First-principles data

LAK on r²SCAN geometries run on a-InGaZnO4 (low density, 5.24 g/cc), Ga atom (bonded to 4 O; 2.78 Å from the defect) at an O vacancy holding two H (charge 0; as two H on metals; the missing O was bonded to 2 Ga and 2 Zn; nearest metals Ga at 1.8 Å, Zn at 2.1 Å, Ga at 2.7 Å, Zn at 2.7 Å and Zn at 3.6 Å) (remark: such values missed their lab check; a learned potential made the glass; includes a lasting rearrangement of the glass) finished: quadrupole coupling C_Q of ⁷¹Ga = -17.6 MHz